Computed values

compound & space group & case & method & remark & result \\
\hline
calcium magnesium nitride & P$\bar{3}$m1 & under biaxial strain of -0.8% in the (0001) plane & PET-OMat-S+D3(BJ) (machine-learned potential) & - & energy relative to the unstrained cell 1.330 meV/atom; mean in-plane stress, positive in tension -2.111 GPa \\
B1 magnesium oxide & - & [110], [001] shear strain component = +3% & PBE & - & energy relative to the unstrained cell 3.867 meV/atom; shear stress 4.302 GPa \\
graphite (carbon) & P6$_{3}$/mmc & under biaxial strain of +1.5% in the (0001) plane & LDA & - & energy relative to the unstrained cell 15.18 meV/atom; mean in-plane stress, positive in tension 18.05 GPa \\
white tin (tin) & - & under biaxial strain of +1.6% in the (001) plane & PET-OMAD-S (machine-learned potential) & - & energy relative to the unstrained cell 4.319 meV/atom; mean in-plane stress, positive in tension 1.591 GPa \\
calcium carbide-I & - & +1.5% [110] uniaxial strain, lateral dimensions fixed & PBEsol & - & energy relative to the unstrained cell 1.060 meV/atom; uniaxial stress, positive in tension 1.556 GPa \\
KYS2 & R-3m & +0.75% biaxial strain in the (0001) plane & PW91 & - & energy relative to the unstrained cell 0.851 meV/atom; mean in-plane stress, positive in tension 0.748 GPa \\
zinc-blende boron phosphide & - & +2.4% biaxial strain in (001), no Poisson relaxation & PET-OMat-S (machine-learned potential) & - & energy relative to the unstrained cell 15.21 meV/atom; mean in-plane stress, positive in tension 8.301 GPa \\
rock-salt NbC & Fm-3m & +1.6% biaxial strain in the (001) plane, other dimensions held & PET-OMat-S (machine-learned potential) & - & energy relative to the unstrained cell 12.13 meV/atom; mean in-plane stress, positive in tension 10.23 GPa \\
zinc-blende cadmium telluride & F$\bar{4}$3m & under biaxial strain of +0.5% in the (001) plane & PBE & - & energy relative to the unstrained cell 0.220 meV/atom; mean in-plane stress, positive in tension 0.190 GPa \\
silicon carbide & P3m1 & -2% uniaxial deformation along [1$\bar{1}$00] & PBEsol & - & energy relative to the unstrained cell 6.127 meV/atom; uniaxial stress, positive in tension -9.087 GPa \\
FeAs2 & Pnnm & +3% uniaxial strain along [100], other dimensions held & PBEsol & - & energy relative to the unstrained cell 12.94 meV/atom; uniaxial stress, positive in tension 9.262 GPa \\
Ge3Si & P-4m2 & +1.5% biaxial strain in the (001) plane & vdW-DF-cx & - & energy relative to the unstrained cell 3.991 meV/atom; mean in-plane stress, positive in tension 1.844 GPa \\
BeZnSeTe & P3m1 & +1.5% biaxial strain in (0001), no Poisson relaxation & PBEsol & - & energy relative to the unstrained cell 4.326 meV/atom; mean in-plane stress, positive in tension 2.113 GPa \\
ZB indium phosphide & - & under biaxial strain of +1.5% in the (111) plane & GFN1-xTB (tight binding) & - & energy relative to the unstrained cell 4.461 meV/atom; mean in-plane stress, positive in tension 1.770 GPa \\
cassiterite (tin dioxide) & - & under biaxial strain of +1.5% in the (001) plane & PBE+D3(BJ) & - & energy relative to the unstrained cell 4.444 meV/atom; mean in-plane stress, positive in tension 3.949 GPa \\
half-Heusler YNiSb & - & +1.5% uniaxial deformation along [001] & LDA & - & energy relative to the unstrained cell 2.684 meV/atom; uniaxial stress, positive in tension 2.932 GPa \\
niobium & Im$\bar{3}$m & -3% uniaxial deformation along [110] & r²SCAN & doubtful & energy relative to the unstrained cell 2.590 meV/atom \\
PtS & P42/mmc & +3% uniaxial strain along [001] & r²SCAN & - & energy relative to the unstrained cell 10.37 meV/atom; uniaxial stress, positive in tension 6.004 GPa \\
cristobalite-type boron arsenate & - & +1.5% biaxial strain in (001), no Poisson relaxation & MACE-MPA-0 (machine-learned potential) & - & energy relative to the unstrained cell 1.509 meV/atom; mean in-plane stress, positive in tension 1.277 GPa \\
rock-salt calcium selenide & Fm$\bar{3}$m & +3% [001] uniaxial strain, lateral dimensions fixed & PBE & - & energy relative to the unstrained cell 6.918 meV/atom; uniaxial stress, positive in tension 2.639 GPa \\
alpha-GeTe & R3m & -1.6% biaxial strain in the (0001) plane & MACE-MPA-0 (machine-learned potential) & - & energy relative to the unstrained cell 3.032 meV/atom; mean in-plane stress, positive in tension -1.044 GPa \\
antifluorite sodium sulfide & - & under biaxial strain of +3% in the (110) plane & PW91 & - & energy relative to the unstrained cell 6.153 meV/atom; mean in-plane stress, positive in tension 1.583 GPa \\
zinc-blende GaP & F-43m & -1.2% biaxial strain in the (001) plane & GFN1-xTB (tight binding) & - & energy relative to the unstrained cell 2.211 meV/atom; mean in-plane stress, positive in tension -1.344 GPa \\
wurtzite zinc telluride & P6$_{3}$mc & +2.4% uniaxial deformation along [0001] & bond-order (force field) & - & energy relative to the unstrained cell 3.351 meV/atom; uniaxial stress, positive in tension 1.618 GPa \\
wurtzite ZnS & P63mc & -3% biaxial strain in the (0001) plane, other dimensions held & Stillinger-Weber (force field) & - & energy relative to the unstrained cell 29.16 meV/atom; mean in-plane stress, positive in tension -9.925 GPa \\
fluorite cadmium fluoride & - & under biaxial strain of +2.4% in the (001) plane & PBEsol & - & energy relative to the unstrained cell 8.173 meV/atom; mean in-plane stress, positive in tension 4.582 GPa \\
α-hafnium & - & under biaxial strain of +2% in the (0001) plane & PET-OMat-S (machine-learned potential) & - & energy relative to the unstrained cell 10.70 meV/atom; mean in-plane stress, positive in tension 3.730 GPa \\
perovskite cesium cadmium fluoride & - & under biaxial strain of +2% in the (001) plane & PET-OMat-S (machine-learned potential) & - & energy relative to the unstrained cell 4.485 meV/atom; mean in-plane stress, positive in tension 1.807 GPa \\
hcp magnesium & - & under biaxial strain of +1.5% in the (0001) plane & MEAM (force field) & - & energy relative to the unstrained cell 2.328 meV/atom; mean in-plane stress, positive in tension 1.036 GPa \\
zinc-blende GaAs & F-43m & +2.4% uniaxial strain along [110], other dimensions held & rSCAN & - & energy relative to the unstrained cell 5.682 meV/atom; uniaxial stress, positive in tension 3.264 GPa \\
lithium antimonide & Fm$\bar{3}$m & -2.25% [111] uniaxial strain, lateral dimensions fixed & PBEsol+D3(BJ) & - & energy relative to the unstrained cell 3.214 meV/atom; uniaxial stress, positive in tension -2.922 GPa \\
ordered Si$_{0.5}$Sn$_{0.5}$ & P$\bar{6}$m2 & under biaxial strain of -2.4% in the (0001) plane & PET-OMat-S+D3(BJ) (machine-learned potential) & - & energy relative to the unstrained cell 14.33 meV/atom; mean in-plane stress, positive in tension -3.656 GPa \\